Compound & Symmetry & Case & Method & Remark & Result \\
\hline
low-cristobalite SiO$_2$(101) (NH$_2$ coverage: 4.9 nm⁻²) & - & band of the free N-H stretch of weakly hydrogen-bonded NH2 bonded to Hf and Si (one mode per cell) at the reacting site after the step N-H* + HfCl4 → N-HfCl3* + HCl, computational cell 1.6 nm² in area & rev-vdW-DF2 & one of several forms of this termination; the product may have lower forms & average length of the stretching bonds 1.025 Å \\
GaP & F-43m, no. 216 & under (111)[11-2] shear, all other stress components relaxed & DFT (r2SCAN) & - & shear stress based on instantaneous area at a shear strain γ of 21% 6.90 GPa; shear stress based on instantaneous area at a shear strain γ of 24.5% 7.47 GPa; shear stress based on instantaneous area at a shear strain γ of 28% 7.86 GPa; shear stress based on instantaneous area at a shear strain γ of 31.5% 8.08 GPa; shear stress based on instantaneous area at a shear strain γ of 35% 8.23 GPa; shear stress based on instantaneous area at a shear strain γ of 38.5% 8.32 GPa \\
interstitial H near the interface of amorphous HfO2 on monolayer MoS2 & - & 0.4 Å into the monolayer MoS2 from interface 2, bonded to 1 O at charge +1, bonded to 1 Hf at charge -1 & r2SCAN+rVV10 & one site in one model; a metastable level in HSE06; the same calculation in HSE06 missed its lab check & (0/-1) charge transition level above the VBM of monolayer MoS$_2$ 1.28 eV \\
amorphous Ga-Zn-O with Ga:Zn = 1:1 & - & Ga atom (neighbours O at 1.78, 1.84 and 1.90 Å; nearest metal Zn at 2.68 Å; 1.56 Å from the defect) with the most spin in its sphere at an O vacancy (charge +1; the missing O was bonded to 2 Ga and 1 Zn; nearest metals Ga at 1.6 Å, Ga at 2.0 Å, Zn at 2.4 Å, Zn at 3.1 Å and Zn at 3.2 Å) & DFT (r2SCAN) & a learned potential made the glass; this form is never the stable one in HSE06 & site-projected s spin magnetisation (PAW sphere) 0.088 electrons; spin-up minus spin-down p occupancy of the atom's PAW sphere 0.115 electrons; l = 2 spin population in the atom's PAW augmentation sphere 0.010 electrons \\
Si(001)-(2×1) slab with the remaining surface sites passivated by hydrogen & - & band of the umbrella of GeH3 bonded to Ge (mixed with the umbrella of GeH3 bonded to Si; one mode per cell) at the reacting site after the step Ge2H6(g) → GeH3* + GeH3* (at the two atoms of one dimer (bare Si and bare Ge)), computational cell 2.4 nm² in area & rev-vdW-DF2 & not checked against measurements; the product may have lower forms & out-of-plane IR intensity per cell 11 km/mol \\
MgO & - & point defect $\mathrm{Sc_{Mg}}$, charge 0, spin 1/2, about D4h symmetry, nucleus: Sc with 6 O at 2.14 to 2.21 Å, part of the defect and with the most spin & r2SCAN on HSE06 geometries & a mean over unlike nuclei or directions; another electronic state than HSE06's; not a gapped ground state in this method & net spin within the atom's Voronoi cell 0.598 electrons \\
Au_4 on Mo(110)-(2×1)-O (0.5 ML, threefold hollow sites) & - & unreacted adsorbed state & DFT (PBEsol) & the same calculation in r2SCAN+rVV10 missed its lab check; a larger cell may hold a lower, longer shape & E(heaped or upright) − E(flat-lying) -1.17 eV \\
rutile TiO2 & P42/mnm & Mn on Ti's site, charge -2, spin 5/2, about D2h symmetry & hybrid DFT (HSE06) & - & total net spin on manganese atoms 4.51 electrons; total net spin on oxygen atoms 0.22 electrons; total net spin on titanium atoms 0.27 electrons \\
addition reaction MoO$_2$Br$_2$ + HF → MoO(OH)Br$_2$F in the gas phase & - & - & ωB97X-D3(BJ) & - & first reactant's Hirshfeld charge on molybdenum 0.83 e; reacting H-F bond distance in reactant 2 0.93 Å; Mayer bond order in reactant 2 of the H–F bond involved in the reaction 0.97 \\
SnO$_2$ & P4$_2$/mnm, no. 136 & rutile type, shear system (010)[001], other stress components held at zero & RPBE & - & shear stress based on instantaneous area at a shear strain γ of 1.4% 1.13 GPa; shear stress based on instantaneous area at a shear strain γ of 3.5% 2.81 GPa; shear stress based on instantaneous area at a shear strain γ of 7% 5.48 GPa; shear stress based on instantaneous area at a shear strain γ of 10.5% 7.97 GPa; shear stress based on instantaneous area at a shear strain γ of 14% 10.2 GPa; shear stress based on instantaneous area at a shear strain γ of 17.5% 12.1 GPa \\
Ru & P63/mmc & randomly placed Ar atoms on Ru sites, 3.1 per 100 lattice sites & r2SCAN on PBEsol geometries & - & estimated relative weight of Ru states in the Fermi-level PDOS 99 %; estimated relative weight of Ar states in the Fermi-level PDOS 1 % \\
the aqueous oxidation of the Si-Si bond of SiH(OSiH3)(SiH3)-SiH3 (a cluster model of silicon's native oxide) by H2O2 with F⁻ & - & 3 further explicit waters, etchant at 1 mol/L, its parts already together, multistep oxidation & ωB97M-V/SMD//B3LYP-D4 & this method missed its lab check & reactant complex (RC) electronic energy relative to infinitely separated reactants -43.5 kJ/mol; relative electronic energy of TS1 (Si–O formation and H transfer, separated reactants set to zero) -5.7 kJ/mol; electronic energy of the intermediate adduct with respect to the isolated reactants -7.3 kJ/mol; ΔE$_{TS2}$ vs. isolated reactants, Si-O formation + Si-Si scission + O-O scission + H transfer 29.3 kJ/mol; product complex (PC) electronic energy relative to infinitely separated reactants -582.8 kJ/mol \\
reaction Ir(cod)(Cp)* → Ir(Cp)* + cod* on Ir(111) precovered with 5.6 CO per nm² & - & 1.61 nm² cell, cod: 1,5-cyclooctadiene & rev-vdW-DF2 & this method missed its lab check on clean surfaces' barriers; the barrier may be too high, as the path starts above the reactants' lowest state; DFT didn't follow the whole path & E$_{TS}$ − E$_{IS}$, with the adsorbed reactant as initial state 1.94 eV; transition-state energy referenced to the vapour-phase reactant 0.81 eV \\
surface reaction TaI$_5$* → TaI$_4$* + I* on silicon-terminated TaSi$_2$(10-12) precovered with 3.9 N(CH$_3$)$_2$/nm² & - & slab area 1.53 × 10⁻¹⁴ cm² per cell & rev-vdW-DF2 & this method missed its lab check on clean surfaces' barriers; the surface itself rearranges; the clean surface was searched harder than the layer; it binds differently on the clean surface; the clean surface's value is doubtful & transition-state destabilisation relative to the clean surface, both energies referenced to the gas (positive = less stable) 2.29 eV \\
initially bare GaN(10-10), after replacing 2 N by 3 O at 4.1 places per nm² & - & 0.99 nm² cell & r2SCAN+rVV10 & - & valence band edge of the top half of the slab, referenced to the vacuum level -6.96 eV; E$_{CBM}$ − E$_{vac}$ for the slab's top half -5.10 eV \\
amorphous Ga-Zn-O with Ga:Zn = 2:1 & - & Ga atom (bonded to 4 O; 2.69 Å from the defect) at an O vacancy with one H 2.3 Å away (charge -1; as H on metal; the missing O was bonded to 2 Ga and 1 Zn; the metals nearest to the vacant site are Zn at 1.2 Å, Ga at 1.7 Å, Ga at 2.5 Å, Ga at 3.0 Å and Ga at 3.1 Å) & HSE06 on r2SCAN geometries & such values missed their lab check; a learned potential made the glass; metals trap two of the electrons & gallium-71 quadrupolar coupling C_Q -16.7 MHz \\
amorphous In-Zn-O with In:Zn = 1:3 & - & Zn atom (with a share of the trapped electrons; neighbours O at 2.01, 2.05, 2.06 and 2.29 Å; nearest metal Zn at 2.63 Å; 1.67 Å from the defect) at an O vacancy with one H 2.5 Å away (charge -1; as H on metal; the missing O was bonded to 1 In and 3 Zn; the metals nearest to the vacant site are Zn at 1.5 Å, Zn at 1.7 Å, In at 2.1 Å, Zn at 2.1 Å and Zn at 3.1 Å) & DFT (r2SCAN) & such values missed their lab check; a learned potential made the glass; it may ionize in a larger cell; metals trap two of the electrons, and in HSE06 such forms are almost never as stable as charge +1 & QCC C_Q for Zn-67 -21.5 MHz; η (EFG) 0.50 \\
HfO$_2$ & Pca2$_1$, no. 29 & $\mathrm{Si_{Hf}}$-$\mathrm{Si_{Hf}}$ complex, charge -1, spin 1/2, about C1 symmetry, nucleus: Si with 3 O at 1.65 to 1.69 Å, part of the defect and with the most spin & DD-PBE0 on HSE06 geometries & this charge is never the stable one; the electron may be partly the host's own; the isotropic part lacks core polarization & Fermi-contact hyperfine coupling a for silicon-29 -1504 MHz; A$_{dip}$(²⁹Si) (A∥ = A$_{iso}$ + 2A_dip) -59.8 MHz \\
Ga$_2$O$_3$(010) (β phase, bare surface) & - & reaction Ga* + Htfac(g) → Ga(tfac)* + H* (on O) (tfac = trifluoroacetylacetonate) at a top Ga atom (originally bonded to 3 O), periodic surface cell, 1.37 nm² in area & HSE06-D3(BJ)//r2SCAN+rVV10 & not checked against measurements; a state may be metastable; the surface is metastable, as it has a lower form & ΔE$_{uptake}$ of the ligand -3.57 eV \\
fluorinated bixbyite In$_2$O$_3$(111) at a bridging F coverage of 3.4 nm⁻² & - & F atom (in F5Mo; bonded to Mo, and to In of the surface; F-Mo 2.08 Å, F-surface In 2.12 Å) of reacted MoF6 (split into F5MoO (with O from the slab, on In) and F (on In)), 0.56 nm⁻² coverage & r2SCAN+rVV10 & other products may be lower & height z (z = 0 at the top heavy atom of the adsorbate-free surface) 0.9 Å \\
the gas-phase protolysis ReF6 + HI → ReF5I + HF & - & - & transition-state theory with Eckart tunneling on r2SCAN-D4//ωB97X-D3(BJ) & the same calculation in ωB97M-V missed its lab check on rates; strong spin-orbit coupling is left out & decadic logarithm of the reaction rate constant in cm³ per molecule per second at 100 °C in the high-pressure limit -27.2; decadic logarithm of the reaction rate constant in cm³ per molecule per second at 200 °C in the high-pressure limit -24.3; decadic logarithm of the reaction rate constant in cm³ per molecule per second at 300 °C in the high-pressure limit -22.3; decadic logarithm of the reaction rate constant in cm³ per molecule per second at 400 °C in the high-pressure limit -20.9 \\
the reaction CCF3* → CCF2* + F* on Rh(100) & - & - & rev-vdW-DF2 & this method missed its lab check & E$_{TS}$ − E$_{IS}$, with the adsorbed reactant as initial state 0.97 eV \\
vacant O site in amorphous In–Ga–Zn oxide (In:Ga:Zn = 2:1:1) & - & model 1 (171 atoms/cell) & HSE06 + transition-state theory with r2SCAN prefactors & a learned potential made the glass; not checked against measurements; corrected for the glass's own relaxation & log D$_0$ (base 10, D$_0$ in cm²/s) from the Arrhenius relation D = D$_0$ exp(-E$_a$/kT), q = +2, 100 to 400 °C -0.7 \\
the aqueous cleavage of the Si-Ge bond of Si(GeH3)(OH)2-GeH3 (a cluster model of SiGe) by F⁻ & - & 1 further explicit water, etchant at 1 mol/L, associative path & LC-ωPBE-D3(BJ)/SMD//B3LYP-D4 & this method missed its lab check; with so few waters the separated reactants lie too high, so the etchant seems too reactive & G(product complex) − G(separated reactants) at 25 °C -81.9 kJ/mol \\
rutile GeO$_2$ & P4$_2$/mnm, no. 136 & point defect $\mathrm{Nb_{Ge}}$, ground-state configuration in each charge state & hybrid DFT (HSE06) & the supercell may bias an open shell's anisotropy; not checked against measurements & lowest eigenvalue of the elastic dipole tensor in charge state 0 (positive for lattice expansion) 7.2 eV; intermediate eigenvalue of the elastic dipole tensor in charge state 0 (positive for lattice expansion) 14.0 eV; largest principal value of the elastic dipole tensor in charge state 0 (positive for lattice expansion) 20.6 eV \\
one Co adatom at the triangular-microfaceted B step of the Ag(111) surface & - & - & r2SCAN+rVV10 & - & d$_{NN}$(Ag) at the step foot 2.54 Å; q$_B$ at the foot of the step 0.24 e; size of the Hirshfeld local spin moment at the step foot 2.11 Bohr magnetons \\
transition state for the gas-phase ligand-exchange reaction NiCl$_2$ + Al(C$_2$H$_5$)$_3$ → Ni(C$_2$H$_5$)Cl + Al(C$_2$H$_5$)$_2$Cl & - & singlet PES, step 2/2 & ωB97X-D3(BJ) & - & imaginary-mode wavenumber (magnitude) 40 cm-1; Ni–Al distance for the extra bond between the two reactants 2.43 Å; Mayer bond order of the additional Ni–Al bond between the two reactants 0.30; net charge of the first reactant fragment from Hirshfeld population analysis -0.21 e \\
β-Si3N4(0001) with 6.0 NH2 and 6.0 NH per nm² & - & band of the bend of SiH bonded to two Cl and N (mixed with the symmetric Si-N stretch of NH bonded to two Si; skeletal bend at SiH bonded to two Cl and N; the lower in wavenumber of 2 such; one mode per cell) at the reacting site after the step N-H* + SiHCl3 → N-SiHCl2* + HCl, 1.5 nm² cell & DFT (PBEsol) & not checked against measurements; the product may have lower forms; rough, from few k-points & absolute IR intensity A per cell (E ∥ surface, both directions summed) 180 km/mol \\
In adatom on Os(0001) & - & - & transition-state theory on r2SCAN+rVV10 & this method missed its lab check on barriers; only a scale, as the barrier is under 3 kT & adatom hop rate per path along the easy diffusion direction at 250 °C 1.6e+11 s⁻¹; adatom hop rate per path along the easy diffusion direction at 400 °C 2.6e+11 s⁻¹ \\
CH4 adsorbed on bare Cu(110) & - & coverage 0.93 per nm², intact & vdW-DF2 & the same calculation in r2SCAN+rVV10 missed its lab check & adsorption energy (negative if bound) -0.12 eV \\
3C-SiC & F-43m & Li on C's site, charge +1, 2 unpaired electrons, Li relaxed off the site, like an interstitial beside a vacancy, no free-carrier scattering & HSE06 (partly with r2SCAN force constants) + T-matrix and Boltzmann transport & the same calculation in r2SCAN missed its lab check on dopants that give free carriers; the defect's scattering is probably a little low; leaves out scattering by the defect's spin or reorientation; may not be converged in the phonon mesh; from a small supercell, whose images affect the defect strongly; rough, as a distortion around the defect is nearly unstable & defect concentration for a 10% reduction in lattice thermal conductivity at 300 K 4.9e+17 cm^-3; defect concentration for a 50% reduction in lattice thermal conductivity at 300 K 1.1e+19 cm^-3 \\
amorphous Ga-Zn-O with Ga:Zn = 1:5 & - & O atom (bonded to 1 Ga and 3 Zn; 3.11 Å from the defect) at an O vacancy holding one H (charge -1; as H on metal; the missing O was bonded to 1 Ga and 2 Zn; nearest metals Ga at 1.5 Å, Zn at 1.5 Å, Zn at 1.9 Å, Zn at 3.1 Å and Zn at 3.2 Å) & HSE06 on r2SCAN geometries & such values missed their lab check; a learned potential made the glass; it may ionize in a larger cell; metals trap two of the electrons, and in HSE06 such forms are almost never as stable as charge +1 & ¹⁷O NMR quadrupolar coupling parameter C_Q 1.95 MHz \\